{"formula": "Ta8Ru3Zn", "sg": "P4/mmm", "xc": "r²SCAN", "volume [Å³/atom]": 16.5}
{"formula": "Ag3InSnBi", "sg": "R3", "case": "+1.5% shear, axes [0001] and [1-100]", "xc": "r²SCAN", "remark": "doubtful: the cells may differ in a second way, such as a distortion that only some of them made, so their differences needn't come from the stated change", "energy relative to the unstrained cell [meV/atom]": -0.529, "shear stress [GPa]": -0.090}